1. ordered Hf₀.₂₅Zr₀.₂₅Ti₀.₅O₂ in No. 12, biaxially strained by +0.5% in the (100) plane: GGA-PBE mean electron effective mass 0.97 m_e
2. titania-II: vdW-DF-cx (remark: doubtful) mean electron effective mass 1.94 m_e; vs observed: TiO2 (anatase, I41/amd): electron mass 1 m_e (approximate)
3. ordered In₀.₅Ga₀.₂₅Al₀.₂₅N in No. 156, biaxially strained by +1% in the (0001) plane: GGA-PBEsol mean electron effective mass 0.09 m_e
4. ordered AlAs₀.₅Sb₀.₅ in No. 160: LDA mean electron effective mass 0.11 m_e
5. Tl₃ClBr₂ in No. 187, biaxially strained by -1.2% in the (0001) plane: rSCAN mean electron effective mass 0.29 m_e
6. ordered Mg₀.₅Cd₀.₂₅Zn₀.₂₅O in No. 25: PBE+D3(BJ) mean electron effective mass 0.24 m_e
7. KZrPBr₂ in No. 187: GGA-PBE mean electron effective mass 0.83 m_e
8. rock-salt calcium sulphide, biaxially strained by +1.5% in the (001) plane: optB88-vdW (remark: doubtful) mean electron effective mass 0.44 m_e
9. hexagonal lanthanum oxysulfide in No. 164, biaxially strained by +2.4% in the (10-10) plane: GGA-PBEsol (remark: doubtful) mean electron effective mass 0.99 m_e
10. LiCu₃Al₄O₈ in No. 5: GGA-PBEsol mean electron effective mass 0.62 m_e
11. wurtzite cadmium telluride in No. 186, uniaxial [1-100] strain of +1%: SCAN mean electron effective mass 0.08 m_e; vs observed: unstrained CdTe (F-43m): electron mass 0.093 m_e (conduction band edge)
12. Ca2TiZrO6 in P4/mmm: GGA-PBE mean electron effective mass 0.62 m_e
13. Pb₃Cl₅Br in No. 36, under 4.5 GPa pressure: LDA (remark: doubtful) mean electron effective mass 0.50 m_e
14. GeSi₂O₆ in No. 5, ε_biax = -4.5% in the (001) plane, all other strains zero: vdW-DF2 mean electron effective mass 0.55 m_e
15. alpha-cesium lead tribromide: r²SCAN mean electron effective mass 0.23 m_e
16. orthorhombic lanthanum dititanate in No. 36, shear strain of +3.6% between the [010] and [100] directions: r²SCAN+SOC mean electron effective mass 1.60 m_e
17. Sr5SnO6, sheet: GGA-PBE mean electron effective mass 1.41 m_e
18. PbHfO₂S in No. 123, under 5 GPa pressure: rev-vdW-DF2 mean electron effective mass 0.17 m_e
19. Cs₄InNbBr₁₂ in No. 166, uniaxial [11-20] strain of +1.6%: GGA-PBE (remark: doubtful) mean electron effective mass 2.77 m_e
20. ordered Ge₀.₁₂₅Si₀.₈₇₅ in No. 38, biaxially strained by -1% in the (100) plane: LDA mean electron effective mass 0.26 m_e
21. Bi₃InS₃Se₃ in No. 160, ε_biax = +2% in the (001) plane, all other strains zero: PBE+D3(BJ) mean electron effective mass 0.19 m_e
22. spinel magnesium orthosilicate: LDA mean electron effective mass 0.40 m_e
23. ordered Sn₀.₄Si₀.₆C in No. 160, ε_biax = +3% in the (10-10) plane, all other strains zero: GGA-PBEsol mean electron effective mass 0.32 m_e
24. ordered PbZr₀.₅Ti₀.₅O₃ in No. 123, P4/mmm before relaxation: AM05 (remark: doubtful) mean electron effective mass 0.27 m_e
25. Ba₂YCu₅S₆ in No. 12, biaxially strained by +1.5% in the (100) plane: GGA-PBEsol mean electron effective mass 0.54 m_e
26. PbSnCl₄ in No. 12: GGA-PBEsol mean electron effective mass 0.78 m_e
27. Cu₃BrI₂ in No. 9: GGA-PBE mean electron effective mass 0.15 m_e
28. ordered Mg₀.₃₇₅Cd₀.₁₂₅Zn₀.₅O in No. 6: GGA-PBEsol (remark: doubtful: the differences between the cells may be largely numerical noise or rounding) mean electron effective mass 0.21 m_e
29. KBeN in No. 64: PBE+D4 mean electron effective mass 0.42 m_e
30. vacancy-ordered double perovskite Rb2SnBr6 in Fm-3m, +0.5% biaxial strain in the (110) plane: GGA-PBE mean electron effective mass 0.39 m_e
31. Sc3Ga2AlN6 in Cm, at 12 GPa: r²SCAN mean electron effective mass 0.71 m_e
32. Ge₂Sb₂S₅ in No. 164: r²SCAN+rVV10 mean electron effective mass 0.23 m_e